First-principles data

B3LYP run on stannite silver zinc tin sulfide finished: volume = 24.5 Å³ per atom
RS-DDH run on zirconium disulfide (P63mc, no. 186), (0001) in-plane biaxial strain of -4.5% finished: calculated band gap = 1.07 eV; vs experiment: ZrS2 (P-3m1): band gap = 1.68 eV (n-type)
HSE06 run on Cu2In2S3O (Cm, no. 8) finished: calculated band gap = 1.28 eV
OFR2 run on TiWC (Cm, no. 8) (remark: doubtful: it includes the strain energy of another functional's geometry) finished: formation energy = -0.53 eV per atom
PET-MAD-S 1.6 (machine-learned potential) run on Ag5In (R32) finished: formation energy = -0.02 eV per atom
optB88-vdW run on Sr2Mg2SeS3 (Pmm2) finished: electron effective mass = 0.48 electron masses
rev-vdW-DF2 run on In2AlSbAs2 (Cm, no. 8) finished: volume = 29.0 Å³ per atom
r²SCAN run on TiIrAg2 (P4/mmm, no. 123) finished: volume = 15.9 Å³ per atom
WC run on La3CuAl3Ge2 (P-62m, no. 189) finished: density of states within about 0.2 eV of the Fermi level = 0.541 states/eV per atom
r²SCAN run on In2GaAs3 (P3m1, no. 156) finished: lowest optical phonon at the zone centre (negative if imaginary) = 30.90 cm⁻¹
r²SCAN run on ScLu3Zr2 (P-62m, no. 189) finished: formation energy = 0.02 eV per atom
SCAN run on CaCdC4N4S4 (C2) (remark: doubtful: it includes the strain energy of another functional's geometry) finished: formation energy = -0.25 eV per atom
HSE06+D3(BJ) run on SO2 (P212121), at 4 GPa finished: calculated smallest direct gap = 4.121 eV
GGA-PBEsol run on AgNi4Sn (F-43m, no. 216), lattice parameters set to AgCu4Sn values (remark: without LO-TO splitting) finished: highest zone-center phonon = 304 cm⁻¹
GGA-PBEsol run on ZrRu2Sn (Fm-3m), +0.5% biaxial strain in the (001) plane finished: lowest optical phonon at the zone centre (negative if imaginary) = 184.5 cm⁻¹
mBEEF run on Mg2Nb2Ti (I4/mmm), on the lattice of Mg2Hf2Ti finished: density of states within about 0.2 eV of the Fermi level = 1.324 states/eV per atom
MACE-MPA-0 (machine-learned potential) run on NaAgS (Cmme, no. 67) finished: volume = 25.0 Å³ per atom
r²SCAN run on ordered Ta0.5Nb0.5Pt (C2/m, no. 12), (001) in-plane biaxial strain of +1.6% finished: lowest optical phonon at the zone centre (negative if imaginary) = 57.90 cm⁻¹
PET-OMAD-S (machine-learned potential) run on SnCd3Te4 (I-42m, no. 121) finished: lowest optical phonon at the zone centre (negative if imaginary) = 11.10 cm⁻¹
r2SCAN+SOC run on TiTaAl2 (P2/m) finished: formation energy = -0.15 eV per atom
r²SCAN run on Ga3AlNSbAs2 (Pm, no. 6) finished: mean distance from As to its 4 nearest neighbours = 2.455 Å, mean distance from Sb to its 4 nearest neighbours = 2.590 Å
r²SCAN run on Ba2Y2LiAg3 (I4mm, no. 107), uniaxial strain ∥ [001]: -1% finished: density of states within about 0.2 eV of the Fermi level = 0.875 states/eV per atom, energy relative to the unstrained cell = 0.350 meV/atom, uniaxial stress, positive in tension = -0.411 GPa
LDA run on BaPdIn (P-6m2, no. 187) finished: formation energy = -0.57 eV per atom
r²SCAN run on gamma′-TiCo3, (001) in-plane biaxial strain of +1.5% (remark: doubtful) finished: lowest optical phonon at the zone centre (negative if imaginary) = 182.2 cm⁻¹